{"formula": "BiSbIn2O6", "sg": "Pmn21", "case": "+1% uniaxial strain along [001]", "xc": "r²SCAN", "longest distance from Bi to its first shell of neighbours [Å]": 2.219, "mean transverse strain [%]": -0.317}
{"formula": "SrBi2O4", "sg": "C2/m", "case": "(100) biaxial strain, ε = -0.75%", "xc": "r2SCAN+D3(BJ)", "longest distance from Bi to its first shell of neighbours [Å]": 2.266}
{"formula": "La3SbBiAs", "sg": "C2/c", "case": "at p = 0.5 GPa", "xc": "r²SCAN", "longest distance from Bi to its first shell of neighbours [Å]": 3.342, "change in volume [%]": -0.862}
{"formula": "BiSb3S6", "sg": "Cm", "case": "at 1 GPa", "xc": "rVV10", "remark": "doubtful", "longest distance from Bi to its first shell of neighbours [Å]": 2.923}
{"formula": "BiO2 (bismuth dioxide)", "sg": "C2/c", "case": "uniaxial strain ε = -2.4% along [100]", "xc": "r²SCAN", "longest distance from Bi to its first shell of neighbours [Å]": 2.312, "mean transverse strain [%]": 0.610}
{"formula": "BaCaBi2O4I2", "sg": "Amm2", "case": "+2% biaxial strain in the (001) plane", "xc": "r²SCAN", "longest distance from Bi to its first shell of neighbours [Å]": 2.257, "strain normal to the (001) plane [%]": -1.970}
{"formula": "KBiO2", "sg": "C2/c", "case": "+3% biaxial strain in the (010) plane", "xc": "r²SCAN", "longest distance from Bi to its first shell of neighbours [Å]": 2.381, "strain normal to the (010) plane [%]": -2.783}
{"formula": "Cd2Sn2As2BiSb", "sg": "C2", "case": "uniaxial strain ε = +1.2% along [100]", "xc": "r²SCAN", "longest distance from Bi to its first shell of neighbours [Å]": 2.893, "mean transverse strain [%]": -0.394}
{"formula": "BiSb3S4Te2", "sg": "Cm", "case": "uniaxial strain ε = +1% along [010]", "xc": "r2SCAN+D3(BJ)", "longest distance from Bi to its first shell of neighbours [Å]": 2.881, "mean transverse strain [%]": -0.371}